Simulation summary

compound, case, theory, remark, result
the reaction Ru(EtCp)(dmpd)* → Ru(CH3C(CH)CHC(CH2)CH3)(EtCp)* + H* on Ru(0001) precovered with 3.8 NH per nm², "1.59 nm² cell, dmpd: 2,4-dimethylpentadienyl", harmonic transition-state theory on rev-vdW-DF2, "this method missed its lab check on clean surfaces' barriers; any barrier to entering the layer is left out; may be too fast, as any rise to the separated fragments isn't counted", log10 of the unblocked reaction probability per gas-surface encounter at 300 °C (no blocking by the layer) -1.4
reaction Mo(CH2CHCH2)Cp(CO)2* → Mo(CH2CHCH)Cp(CO)2* + H* on Mo(110) precovered with 1.1 (Cp) per nm², 1.75 nm² cell, harmonic transition-state theory on optB88-vdW//rev-vdW-DF2, "the same calculation in rev-vdW-DF2 missed its lab check on clean surfaces' barriers; may be too fast, as any rise to the separated fragments isn't counted", log10 of the unblocked reaction probability per gas-surface encounter at 300 °C (no blocking by the layer) 0.0
scission of surface-bound Rh(CH₂CHCH₂)₃ into surface-bound Rh(CH₂CHCH₂)₂ and CH₂CHCH₂ on Rh(111) predosed with H to 12.7 atoms/nm², 1.57 nm² cell, harmonic transition-state theory on optB88-vdW//rev-vdW-DF2, "the same calculation in rev-vdW-DF2 missed its lab check on clean surfaces' barriers; any barrier to entering the layer is left out; DFT didn't follow the whole path; may be too fast, as any rise to the separated fragments isn't counted", log10 of the unblocked reaction probability per gas-surface encounter at 300 °C (no blocking by the layer) 0.0
AlH₂(Me-amd)* → AlH₂* + Me-amd* over Ir(111), "Me-amd: N,N'-dimethylacetamidinate", harmonic transition-state theory on rev-vdW-DF2, this method missed its lab check on barriers, log10 of the reactive sticking probability at 300 °C 0.0
fragmentation of adsorbed SiH₄ into adsorbed SiH₃ and one hydrogen adatom on the Si-terminated (111) face of C54 TiSi₂ precovered with chlorine at an areal density of 7.3 atoms/nm², 1.36 nm² cell, harmonic transition-state theory on RPBE//rev-vdW-DF2, "the layer has a lower arrangement that the search missed; the surface itself rearranges; counts from the reactant's rearranged layer; the top may be too high, as its layer is in a higher form than the reactant's; may include a further rebuilding of the surface; any barrier to entering the layer is left out", log10 of the unblocked reaction probability per gas-surface encounter at 300 °C (no blocking by the layer) -13.0
"Al(C₂H₅)₃(ads) → Al(C₂H₅)₂(ads) + C₂H₅(ads) on θ-CuAl₂(001) (Al-terminated, Cl precoverage 8.2 nm⁻²)", 1.46 nm² cell, harmonic transition-state theory on optB88-vdW//rev-vdW-DF2, "the same calculation in rev-vdW-DF2 missed its lab check on clean surfaces' barriers; the surface itself rearranges; any barrier to entering the layer is left out; may be too fast, as any rise to the separated fragments isn't counted", log10 of the unblocked reaction probability per gas-surface encounter at 300 °C (no blocking by the layer) -3.3
reaction HF* → F* + H* on Si-terminated tetragonal MoSi2(112) precovered with 14.5 F per nm², 1.24 nm² cell, harmonic transition-state theory on rev-vdW-DF2, "this method missed its lab check on clean surfaces' barriers; the layer has a lower arrangement that the search missed; the surface itself rearranges; the layer rearranges into a higher form than its reference, and a lower one may exist; may include a further rebuilding of the surface", log10 of the unblocked reaction probability per gas-surface encounter at 300 °C (no blocking by the layer) -7.8